Computed values

Compound, Symmetry, Method, Lowest Γ-point phonon frequency excluding acoustic modes (imaginary reported as negative) [cm-1]
VCoSi, F-43m, MACE-MPA-0 (machine-learned potential), 237.7